Computed values

Q: What does hybrid DFT (HSE06) give for Cs2KRhCl6 (space group Fm-3m)?
A: The volume is 30.8 Å³ per atom.

Q: What does HSE12 give for Al3Pt2 (space group P-3m1)?
A: The density of states within about 0.4 eV of the Fermi level is 0.152 states/eV per atom.

Q: What does DFT (r2SCAN) give for SrAgCu2Sb2 (space group P-3m1)?
A: The lattice constant a is 4.415 Å and the lattice constant c is 7.872 Å.

Task: estimate the sX-LDA result for the α-cristobalite GeO2 (100) surface (space group P41212) (12.5 Å film).
Answer: electron affinity 4.76 eV

Q: What does DFT (LDA) give for YNi4Sn6 (space group I-42m)?
A: The volume is 18.4 Å³ per atom.

Q: What does r2SCAN+D3(BJ)-ATM give for the Sr2Ir (110) surface (space group Fm-3m) (12.6 Å film)?
A: The surface energy is 0.81 J/m².

Q: What does DFT (LDA) give for the YSc2Al (110) surface (space group P4mm) (7.0 Å film)?
A: The density of states within about 0.2 eV of the Fermi level is 1.590 states/eV per atom.

Q: What does DFT-PBEsol give for the CsKC2 (010) surface (space group Pnma) (5.9 Å film)?
A: The surface energy is 0.23 J/m².

Task: estimate the DFT (r2SCAN) result for the (110) surface of ZnSnBi2 (space group I-42d) (9.1 Å film).
Answer: mean distance to the nearest neighbour 2.769 Å, distance between the film's outermost nuclei 7.582 Å and shortest distance between two atoms 2.698 Å

Task: estimate the DFT (r2SCAN) result for RbKC2O2 (space group Cmcm).
Answer: volume 17.4 Å³ per atom

Task: estimate the MACE-MPA-0 (machine-learned potential) result for MgHf4Zr5 (space group P4/mmm).
Answer: bulk modulus 78 GPa

Q: What does hybrid DFT (HSE06) give for the AgCu2Al (110) surface (space group P4mm) (10.9 Å film)?
A: The calculated band gap is 0.00 eV.

Task: estimate the rSCAN result for an Y-for-Ir substitution in rutile IrO2 (1 in 8).
Answer: density of states within about 0.4 eV of the Fermi level 0.515 states/eV per atom

Q: What does optB86b-vdW give for the (11-20) surface of RuNi2Cu2 (space group R-3m) (8.9 Å film)?
A: The work function is 4.69 eV.

Q: What does DFT-PBEsol give for Li5RuO4 (space group C2/m)?
A: The net magnetic moment is 0.30 μB per atom.

Task: estimate the DFT-PBEsol result for Sr4CaO5 (space group I4/m) (remark: without LO-TO splitting).
Answer: highest zone-center phonon frequency 369 cm⁻¹

Q: What does hybrid DFT (HSE06) give for PbSnO3 (space group I4/mcm)?
A: The density is 9.238 g/cm³, the mean distance to the nearest neighbour is 2.171 Å, the lattice constant a is 5.707 Å, the lattice constant c is 8.255 Å and the mean distance from Pb to its 8 nearest neighbours is 2.742 Å.
When PbSnO3 (phase not stated) is measured, the density is 8.1 g/cm³.

Q: What does hybrid DFT (HSE06) give for LaCoGa6 (space group P4/mmm)?
A: The density of states within about 0.4 eV of the Fermi level is 0.275 states/eV per atom.

Q: What does mTASK give for the Ti2RuCoSi2 (100) surface (space group Pmn21) (7.6 Å film)?
A: The work function is 3.88 eV.

Task: estimate the DFT (LDA) result for the (110) surface of TiCo2Si (space group Fm-3m) (8.0 Å film).
Answer: work function 4.65 eV

Task: estimate the DFT (r2SCAN) result for the (110) surface of Nb2VMo (space group F-43m) (4.5 Å film).
Answer: surface energy 2.42 J/m²

Q: What does DFT (r2SCAN) give for a S-for-Br substitution (4-fold site) in Cs2Li3Br5 (space group C2/m) (1 in 15)?
A: The substitution energy is 2.78 eV.

Q: What does BLYP give for the (010) surface of KCO2H (space group Cmcm) (10.2 Å film)?
A: The electron affinity is 2.02 eV.

Q: What does r2SCAN+D3(BJ)-ATM give for the Sc6Sb5Se (010) surface (space group C2/m) (12.2 Å film)?
A: The work function is 4.21 eV.

Q: What does r2SCAN+SOC give for an Au-for-Cu substitution in Sc3Cu3SiGe2 (space group P31m) (1 in 9)?
A: The density of states within about 0.4 eV of the Fermi level is 0.208 states/eV per atom.

Q: What does DFT-PBEsol give for Zr2AlN (space group C2/m)?
A: The bulk modulus is 146 GPa.

Task: estimate the DFT (r2SCAN) result for Pt substituting for Cu in B2 PdCu (space group Pm-3m) (12.5% Pt).
Answer: lattice constant a 3.002 Å, mean distance from the doped site to its 8 nearest neighbours 2.649 Å and change in volume per atom 2.237 %

Q: What does TASK give for N substituting for C in LiCO2 (space group P21/c) (1 in 8) (remark: doubtful)?
A: The calculated widest gap near the Fermi level is 2.278 eV.

Task: estimate the DFT (LDA) result for delta-Cr.
Answer: density of states within about 0.2 eV of the Fermi level 0.708 states/eV per atom

Task: estimate the r2SCAN+SOC result for the TaSn2 (010) surface (space group Fddd) (9.8 Å film).
Answer: calculated band gap 0.00 eV

Task: estimate the HISS result for the Tl2Pb2Se3 (110) surface (space group C2/m) (12.4 Å film).
Answer: electron affinity 3.35 eV

Q: What does DFT (r2SCAN) give for the Mg2AuSn (110) surface (space group P4/mmm) (13.8 Å film)?
A: The density of states within about 0.2 eV of the Fermi level is 0.323 states/eV per atom.